Simulation summary

With HSE06 hybrid DFT, we obtain for Os on Al's site in wurtzite AlN (P63mc) (charge -2, spin 3/2, about C3v symmetry, nucleus: Al with 4 N at 1.83 to 1.92 Å, 3.09 Å from the atom with the most spin, mean of 6 alike) (remark: the isotropic part lacks core polarization) a principal ²⁷Al hyperfine value (smallest in size) of -0.65 MHz, a principal ²⁷Al hyperfine value (middle in size) of -2.47 MHz and a principal ²⁷Al hyperfine value (largest in size) of -2.82 MHz.